First-principles data

| compound | space group | system | functional | remark | result |
|---|---|---|---|---|---|
| FePtPd2Ni4 | Pmm2 | V_Ni^0 center (site 4 of 4), under -0.5% of biaxial strain in the (010) plane ({100} on the underlying tetragonal axes), 32-atom cell | GGA-PBEsol | - | mean outward relaxation of the nearest neighbours around the defect -0.022 Å; largest displacement magnitude among host-lattice atoms 0.069 Å |
| IrNiCuAl3 | P4mm | Al_Ir^0 center, 24-atom cell | GGA-PBE | doubtful: the result may have an error that comes from the set-up or the analysis | mean outward relaxation of the nearest neighbours around the defect 0.022 Å |
| cubic Y2O3 | Ia-3 | neutral Y vacancy (site 1 of 2), 40-atom cell | GGA-PBE | - | mean outward relaxation of the nearest neighbours around the defect 0.246 Å; largest displacement magnitude among host-lattice atoms 0.303 Å |
| TaNb3Se8 | P3m1 | neutral Se vacancy (site 2 of 8), 36-atom cell | PBE+D3(BJ) | - | mean outward relaxation of the nearest neighbours around the defect 0.284 Å; largest displacement magnitude among host-lattice atoms 0.638 Å |
| BiYO2Te | I4mm | V_Y^0 center, 25-atom cell | LDA | - | mean outward relaxation of the nearest neighbours around the defect 0.137 Å; largest displacement magnitude among host-lattice atoms 0.139 Å |
| HfSnS2Se2 | P3m1 | V_Sn^0 center, 24-atom cell | PBE+D3(BJ) | - | mean outward relaxation of the nearest neighbours around the defect -0.204 Å; largest displacement magnitude among host-lattice atoms 1.160 Å |
| Lu2AlGaB8 | Amm2 | V_B^0 center (site 1 of 5), 24-atom cell | r²SCAN | - | mean outward relaxation of the nearest neighbours around the defect 0.108 Å; largest displacement magnitude among host-lattice atoms 0.235 Å |
| Ge2InSbTe5 | P3m1 | V_Sb^0 center, 36-atom cell | r2SCAN+rVV10 | - | mean outward relaxation of the nearest neighbours around the defect -0.058 Å; largest displacement magnitude among host-lattice atoms 0.391 Å |